| Crystal | Case | Method | Remark | Intensity-weighted band center in the harmonic approximation [cm^-1] |
|---|---|---|---|---|
| α-cristobalite SiO2(101) with 4.9 single silanols per nm² | band of the antisymmetric C-H stretch of CH3 bonded to O (4 modes per cell) at the reacting site after the step O-Hf(OMe)3* + H2S → O-Hf(OMe)2(SH)* + MeOH (earlier: Hf(OMe)4 monomer binds at O-H and loses OMe as MeOH), 1.6 nm² cell | GGA-PBEsol | such values missed their lab check in r2SCAN+rVV10; the product may have lower forms | 2990 |